We ran r2SCAN molecular dynamics on the recoil ejection of HfF4 from the surface of fluorinated monoclinic HfO2(-111), with 18.3 F per nm², then modified (O replaced by 2 F: 2.3 per nm²) (kick along the outward normal to the group HfF4 as a whole with ligands that it shared with its neighbours, which has 3 Hf-F and 2 F-Hf bonds to the surface and whose Hf lies 1.52 Å below the highest atom, 1.31 nm² cell at 0 K) (remark: not checked against measurements) and found that its est. post-escape outward K.E. of HfF4 (recoil energy 15.18 eV) is 5.11 eV.